Simulation summary

With r²SCAN, we obtain for a dilute Ba dopant in hR24-WB3 a ΔH_sol(Ba) of 9.59 eV, a solution energy of Ba at the solubility limit of 12.22 eV, a misfit volume of Ba of 18.4 Å3 and a Ba–vacancy binding energy of 2.25 eV.
Calculations on a dilute Ba solute in D022 TiAl3 (I4/mmm) with r²SCAN yield a ΔH_sol(Ba) of 4.01 eV, a solution energy of Ba at the solubility limit of 4.67 eV and a misfit volume of Ba of 28.4 Å3.